[r²SCAN+rVV10] nickel-doped tetragonal ZrO2 (space group P42/nmc) with Ni on 6.25% of its cation sites and compensating vacancies on 3.12% of its O sites, stress-free, one quasi-random Zr30Ni2O62 cell: effective coordination number of Ni = 4.9, mean interatomic distance from Ni to its bonded neighbors = 2.043 Å, effective coordination number of Zr = 6.7, mean interatomic distance from Zr to its bonded neighbors = 2.150 Å, effective coordination number of O = 3.4, mean interatomic distance from O to its bonded neighbors = 2.145 Å
[r²SCAN+rVV10] vacancy-compensated Ni-doped Pca2₁ ZrO2, Ni on 9.38% of cation sites and vacancies on 4.69% of O sites, stress-free, one quasi-random Zr29Ni3O61 cell: effective coordination number of Ni = 4.9, mean interatomic distance from Ni to its bonded neighbors = 2.039 Å, effective coordination number of Zr = 6.5, mean interatomic distance from Zr to its bonded neighbors = 2.136 Å, effective coordination number of O = 3.4, mean interatomic distance from O to its bonded neighbors = 2.130 Å